First-principles data

## adsorbate-free Si(001)-(2x1), band of the Ge-H stretch of GeH bonded to three Si (one mode per cell) at the reacting site after the step SiH2Cl2(g) → SiHCl2* + H* (at neighbouring atoms of two dimers in one row (bare Ge and bare Ge)), in-plane cell area of 2.4 nm²
GGA-PBEsol results
remark: not checked against measurements; the product may have lower forms
surface-normal component of the infrared intensity per cell: 11 km/mol

## α-cristobalite SiO2(101) surface with 4.9 single silanol groups per nm², band of the O-H stretch of OH bonded to Si (3 modes per cell) at the reacting site before the step O-H* + SiMe3Cl → O-SiMe2Cl* + CH4, in-plane cell area of 1.6 nm²
rev-vdW-DF2 results
remark: not checked against measurements
surface-normal component of the infrared intensity per cell: 8.3 km/mol